DFT results

TiFe2Te3 (P2_1/m, monoclinic)
functional: r2SCAN+rVV10
energy per unit area required to peel a layer from the bulk: 20.3 meV/Å^2
exfoliation energy E_exf: 71 meV per atom
Fermi-level DOS of the isolated layer: 0.20 per eV per atom
monolayer WF: 4.63 eV
layer height h from lowest to highest nucleus: 3.79 Å

TaScS4 (C2/m, monoclinic)
functional: r2SCAN+rVV10
energy per unit area required to peel a layer from the bulk: 19.3 meV/Å^2
exfoliation energy E_exf: 71 meV per atom
exfoliation energy relative to a lower-energy bulk stacking: 19.7 meV/Å^2
monolayer ionization potential: 6.39 eV